Simulation summary

formula  space group  case  method  remark  surface energy [J/m2]
NiMoSi (010) surface  Pnma, no. 62  9.0 Å film  PET-OMAD-S (machine-learned potential)  -  2.95
Pt₃Cr (0001) surface  P6₃/mmc, no. 194  6.7 Å film  DFT (PBEsol)  -  2.04
SrRhGa  P4/nmm  (100) surface, 13.1 Å film  optB88-vdW  doubtful: it includes the strain energy of another functional's geometry  1.07
InZrSc₂ (100) surface  I4/mmm, no. 139  8.8 Å film  BEEF-vdW  -  1.40
Bi₂MnMgS₄Cl₂ (010) surface  C2/m, no. 12  5.7 Å film  r2SCAN+rVV10  not the ground state; doubtful: it includes the strain energy of another functional's geometry  0.78
Zn₅Ni₂La (010) surface  Immm, no. 71  10.8 Å film  BLYP  doubtful: it includes the strain energy of another functional's geometry  1.16
NiInGe (110) surface  F4̄3m, no. 216  10.4 Å film  r2SCAN meta-GGA  -  1.01
TiNiAg  I4mm  (110) surface, 6.7 Å film  HSE06 hybrid DFT  doubtful: it includes the strain energy of another functional's geometry  1.72
Li₃As (0001) surface  P6₃/mmc, no. 194  15.6 Å film  rev-vdW-DF2  doubtful: it includes the strain energy of another functional's geometry  0.55
Zn₆Ir₂Mg (112̄0) surface  R3̄m, no. 166  3.6 Å film  PET-OMat-S (machine-learned potential)  -  1.02
Bi₂HgRb₂Cs₂ (112̄0) surface  R3̄m, no. 166  6.4 Å film  DFT-LDA  doubtful: it includes the strain energy of another functional's geometry  0.19
CuPt₂ (101̄1) surface  R3̄m, no. 166  11.6 Å film  r2SCAN meta-GGA  -  1.66